diffusion of the pair of substitutional Al and a vacancy on Ta sites along the Σ13 (31-40) twin boundary in WC-type TaN
functional: RPBE
remark: not checked against measurements; not relaxed in its magnetic state
minimum migration barrier over directions, relative to the bulk value: -0.64 eV
migration barrier in the easiest direction minus the bulk's, plus the segregation energy: -2.44 eV